DFT results

formula & symmetry & case & functional & remark & result \\
\hline
SrAl$_2$S$_4$ (strontium thioaluminate) & I422, no. 97 & - & r2SCAN+D3(BJ) & - & static dielectric constant 8 \\
TiSi (titanium monosilicide) & P4/mmm, no. 123 & on the lattice of TiAl & GAM & doubtful & density of states within about 0.2 eV of the Fermi level 0.614 states/eV per atom \\
Ga$_6$N$_2$P$_3$As & P3m1, no. 156 & +3% biaxial strain in the (0001) plane, other dimensions held & r2SCAN & without LO-TO splitting & highest zone-center phonon 603 cm-1 \\
GeSi3 & P3m1 & +1.2% biaxial strain in the (0001) plane & LAK & - & volume 22 Å³/atom \\
CaCu2Si2N & I4/mmm & - & LDA & doubtful: it includes the strain energy of another functional's geometry & formation energy -0.6 eV/atom \\
Mg$_3$GeO & Pm-3m, no. 221 & - & vdW-DF2 & - & lowest optical phonon at the zone centre (negative if imaginary) 126.1 cm⁻¹ \\
Ga$_3$AlPSb$_3$ & Pmm2, no. 25 & - & PBEsol & without LO-TO splitting & highest zone-center phonon 369 cm-1 \\
HfTiMoPd & P4mm & - & PBEsol & - & elastic Debye temperature 310.8 K \\